r2SCAN run on monoclinic Nb6C5 (#12) finished: elongation of the crystal's equilibrium form = 1.03, ECS flatness = 1.039, surface area fraction of the dominant form on the equilibrium crystal shape = 34 %, ⟨γ⟩_Wulff = 1.85 J/m2, formation energy of a 5 nm nanoparticle = -0.441 eV per atom, sphericity of the Wulff shape = 0.81
r2SCAN run on GdCo2B2 (I4/mmm) finished: elongation of the crystal's equilibrium form = 1, ECS flatness = 1.38, surface area fraction of the dominant form on the equilibrium crystal shape = 44 %, ⟨γ⟩_Wulff = 2.26 J/m2, formation energy of a 5 nm nanoparticle = -0.269 eV per atom, sphericity of the Wulff shape = 0.94
r²SCAN+rVV10 run on Bi4InTe7 (#164) finished: elongation of the crystal's equilibrium form = 1, ECS flatness = 2.54, surface area fraction of the dominant form on the equilibrium crystal shape = 51 %, ⟨γ⟩_Wulff = 0.29 J/m2, formation energy of a 5 nm nanoparticle = -0.184 eV per atom, sphericity of the Wulff shape = 0.80
r2SCAN run on Na2W3O9 (#164) finished: elongation of the crystal's equilibrium form = 1.08, ECS flatness = 1, surface area fraction of the dominant form on the equilibrium crystal shape = 32 %, ⟨γ⟩_Wulff = 1.204 J/m2, formation energy of a 5 nm nanoparticle = -2.215 eV per atom, sphericity of the Wulff shape = 0.95
r²SCAN+rVV10 run on Sn2AsTe4 (#12) finished: elongation of the crystal's equilibrium form = 1.1, ECS flatness = 1.356, surface area fraction of the dominant form on the equilibrium crystal shape = 24 %, ⟨γ⟩_Wulff = 0.26 J/m2, formation energy of a 5 nm nanoparticle = -0.032 eV per atom, sphericity of the Wulff shape = 0.91
r2SCAN run on beta-bismuth tantalate finished: elongation of the crystal's equilibrium form = 1.207, ECS flatness = 1.04, surface area fraction of the dominant form on the equilibrium crystal shape = 22 %, ⟨γ⟩_Wulff = 0.79 J/m2, formation energy of a 5 nm nanoparticle = -2.329 eV per atom, sphericity of the Wulff shape = 0.91
r2SCAN run on W3CoB3 (#63) finished: elongation of the crystal's equilibrium form = 1, ECS flatness = 1.03, surface area fraction of the dominant form on the equilibrium crystal shape = 25 %, ⟨γ⟩_Wulff = 3.303 J/m2, formation energy of a 5 nm nanoparticle = -0.156 eV per atom, sphericity of the Wulff shape = 0.94
r2SCAN run on Y3Fe2Si3 (#63) finished: elongation of the crystal's equilibrium form = 1.17, ECS flatness = 1.239, surface area fraction of the dominant form on the equilibrium crystal shape = 23 %, ⟨γ⟩_Wulff = 1.37 J/m2, formation energy of a 5 nm nanoparticle = -0.428 eV per atom, sphericity of the Wulff shape = 0.93
r2SCAN run on In2(CN2)3 (R-3c) finished: elongation of the crystal's equilibrium form = 1.96, ECS flatness = 1, surface area fraction of the dominant form on the equilibrium crystal shape = 95 %, ⟨γ⟩_Wulff = 0.49 J/m2, formation energy of a 5 nm nanoparticle = 0.025 eV per atom, sphericity of the Wulff shape = 0.76
r2SCAN run on Zr4VNi4P4 (#87) finished: elongation of the crystal's equilibrium form = 1.07, ECS flatness = 1, surface area fraction of the dominant form on the equilibrium crystal shape = 29 %, ⟨γ⟩_Wulff = 1.97 J/m2, formation energy of a 5 nm nanoparticle = -0.882 eV per atom, sphericity of the Wulff shape = 0.96
r2SCAN run on Ta2Ga (#140) finished: elongation of the crystal's equilibrium form = 1, ECS flatness = 1.095, surface area fraction of the dominant form on the equilibrium crystal shape = 43 %, ⟨γ⟩_Wulff = 2.56 J/m2, formation energy of a 5 nm nanoparticle = 0.024 eV per atom, sphericity of the Wulff shape = 0.97
r²SCAN+rVV10 run on Ho5NiBi2 (#62) finished: elongation of the crystal's equilibrium form = 1.03, ECS flatness = 1.147, surface area fraction of the dominant form on the equilibrium crystal shape = 23 %, ⟨γ⟩_Wulff = 1.13 J/m2, formation energy of a 5 nm nanoparticle = -0.476 eV per atom, sphericity of the Wulff shape = 0.96
r2SCAN run on Ni2AlO4 (#227) finished: elongation of the crystal's equilibrium form = 1, ECS flatness = 1, ⟨γ⟩_Wulff = 1.323 J/m2, formation energy of a 5 nm nanoparticle = -1.753 eV per atom
r2SCAN run on barium antimonate (BaSb2O6) (#162) finished: elongation of the crystal's equilibrium form = 1, ECS flatness = 1.29, ⟨γ⟩_Wulff = 0.88 J/m2, formation energy of a 5 nm nanoparticle = -1.961 eV per atom, sphericity of the Wulff shape = 0.92, relative area of the {0001} form in the equilibrium morphology = 5.4 %
r²SCAN+rVV10 run on KAuO (#139) finished: elongation of the crystal's equilibrium form = 1.09, ECS flatness = 1, surface area fraction of the dominant form on the equilibrium crystal shape = 66 %, ⟨γ⟩_Wulff = 0.40 J/m2, formation energy of a 5 nm nanoparticle = -0.871 eV per atom, sphericity of the Wulff shape = 0.831
r2SCAN run on RuIr2 (#164) finished: elongation of the crystal's equilibrium form = 1, ECS flatness = 1.155, ⟨γ⟩_Wulff = 2.61 J/m2, formation energy of a 5 nm nanoparticle = 0.282 eV per atom
r²SCAN+rVV10 run on LaZn3In (#67) finished: elongation of the crystal's equilibrium form = 1.12, ECS flatness = 1.024, surface area fraction of the dominant form on the equilibrium crystal shape = 28 %, ⟨γ⟩_Wulff = 1.23 J/m2, formation energy of a 5 nm nanoparticle = -0.241 eV per atom, sphericity of the Wulff shape = 0.94
r²SCAN+rVV10 run on KZr2Te6 (#38) finished: elongation of the crystal's equilibrium form = 2.02, ECS flatness = 1.173, surface area fraction of the dominant form on the equilibrium crystal shape = 52 %, ⟨γ⟩_Wulff = 0.38 J/m2, formation energy of a 5 nm nanoparticle = -0.864 eV per atom, sphericity of the Wulff shape = 0.86
r²SCAN+rVV10 run on palladium monotelluride (PdTe) (#84) (remark: with most of the surface rearranged) finished: elongation of the crystal's equilibrium form = 1, ECS flatness = 1, surface area fraction of the dominant form on the equilibrium crystal shape = 39 %, ⟨γ⟩_Wulff = 0.688 J/m2, formation energy of a 5 nm nanoparticle = -0.172 eV per atom, sphericity of the Wulff shape = 0.96
r2SCAN run on YScO2 (#166) finished: elongation of the crystal's equilibrium form = 1.29, ECS flatness = 1, surface area fraction of the dominant form on the equilibrium crystal shape = 75 %, ⟨γ⟩_Wulff = 0.99 J/m2, formation energy of a 5 nm nanoparticle = -3.018 eV per atom, sphericity of the Wulff shape = 0.87
r2SCAN run on ScTi4N5 (Immm) finished: elongation of the crystal's equilibrium form = 1, ECS flatness = 1.01, surface area fraction of the dominant form on the equilibrium crystal shape = 67 %, ⟨γ⟩_Wulff = 1.46 J/m2, formation energy of a 5 nm nanoparticle = -1.846 eV per atom, sphericity of the Wulff shape = 0.81
r²SCAN+rVV10 run on SrMgIn3 (I-4m2) finished: elongation of the crystal's equilibrium form = 1, ECS flatness = 1, surface area fraction of the dominant form on the equilibrium crystal shape = 43 %, ⟨γ⟩_Wulff = 0.799 J/m2, formation energy of a 5 nm nanoparticle = -0.268 eV per atom, sphericity of the Wulff shape = 0.94
r2SCAN run on TlY4N3 (P63/mmc) finished: elongation of the crystal's equilibrium form = 1.11, ECS flatness = 1, ⟨γ⟩_Wulff = 1.45 J/m2, formation energy of a 5 nm nanoparticle = -1.375 eV per atom, sphericity of the Wulff shape = 0.95, relative area of the {0001} form in the equilibrium morphology = 9.9 %
r2SCAN run on MgAl2GeN4 (I-42m) finished: elongation of the crystal's equilibrium form = 1, ECS flatness = 1, surface area fraction of the dominant form on the equilibrium crystal shape = 64 %, ⟨γ⟩_Wulff = 2.247 J/m2, formation energy of a 5 nm nanoparticle = -0.940 eV per atom, sphericity of the Wulff shape = 0.90